SmCu4Al8 in I4/mmm; r2SCAN; Sm 5d partial density of states at the Fermi level per eV per Sm atom: 0.58; Cu 3d partial density of states at the Fermi level per eV per Cu atom: 0.064; Al 3p partial density of states at the Fermi level per eV per Al atom: 0.17